Calculated properties

r2SCAN gives GeS2 [I-42d, tetragonal] a lattice parameter a of 5.659 Å, a lattice parameter c of 9.031 Å, a ρ_calc of 3.140 g/cm^3, a mean distance to the closest neighbouring atom of 2.227 Å, a shortest Ge nearest-neighbour distance of 2.227 Å and a maximum first-shell bond length around germanium of 2.227 Å. Experimentally, it has a = 5.48, c = 9.14 Å (II). Experimentally, GeS2 (phase not stated) has a density of 3.01 g/cm³.